formula & symmetry & theory & remark & average electron effective mass [m_e] \\
\hline
tetragonal K$_2$HfCl$_4$Br$_2$ & I4/m & r2SCAN meta-GGA & doubtful & 2.09 \\